Calculated properties

tetragonal AgZn2GaS4 [I-42m] by HSE06+D3 => volume 20 Å³ per atom